First-principles data

PBEsol on HSE06 geometries run on Si (silicon), cadmium in an interstitial position, charge +1, spin 1/2, about Td symmetry, nucleus: Si with 4 Si at 2.34 to 2.47 Å and 1 Cd at 2.54 Å, 2.54 Å from the atom with the most spin, mean of 4 alike (remark: this charge is never the stable one; probably depends on the cell's size; the isotropic part lacks core polarization) finished: isotropic ²⁹Si hyperfine coupling a = -50.6 MHz, axial ²⁹Si hyperfine coupling b (A∥ = a + 2b) = 0.30 MHz
r2SCAN with half a core hole run on amorphous indium gallium zinc oxide with an atomic ratio of In:Ga:Zn = 1:1:4, O atom (neighbours Ga at 1.82 Å (which has 4 O), Zn at 1.96 Å (4 O), Zn at 1.98 Å (4 O)), pristine structure from quench run 1, 1 eV line broadening, absolute energy scale set by the measured peak of ZnO (remark: such values missed their lab check; a learned potential made the glass) finished: onset of the O K-edge absorption (where the cross-section reaches 0.25 Mb) = 532.11 eV, centroid of the O K-edge absorption (over 528 to 548 eV) = 538.74 eV, peak energy of the O K-edge absorption (1st of 3 peaks) = 534.9 eV, peak energy of the O K-edge absorption (2nd of 3 peaks) = 537.5 eV, peak energy of the O K-edge absorption (3rd of 3 peaks) = 543.1 eV